Calculated properties

When ZnAu3Sc4 (space group P4/mmm) is calculated with MACE-MPA-0 (machine-learned potential), the shear modulus (VRH average) is 40.36 GPa, the Young's modulus (Voigt–Reuss–Hill average) is 103.5 GPa, the c11 is 116.6 GPa, the c12 is 60.52 GPa, the c13 is 59.46 GPa and the c33 is 119.2 GPa.

We ran DFT (r2SCAN) on Tl2TeCl4I2 (space group I4/m) and found that its K_0 is 14 GPa.

We ran r2SCAN+D3(BJ) on Ga2InTe4 (space group Pm) and found that its average volume per atom is 29.8 Å³ per atom.

When Sn2AuSr (space group Cmcm) is calculated with DFT (PBEsol), the average volume per atom is 26.9 Å³ per atom.

When Mn4YBaP4 (space group P4/mmm) is calculated with DFT (r2SCAN) (remark: doubtful), the average volume per atom is 16.7 Å³ per atom.

We ran DFT (r2SCAN) on PtRu (space group Pmma) (at the lattice parameters of FePt) and found that its N(E) within ~0.4 eV of E_F is 1.367 states/eV per atom.

We ran DFT (PBEsol) on ReRb2Cl6 (space group Fm-3m) and found that its E_f is -1.34 eV/atom.

We ran DD-RSH-CAM on CdRb2GeO4 (space group I-4) and found that its calculated direct band gap is 5.836 eV.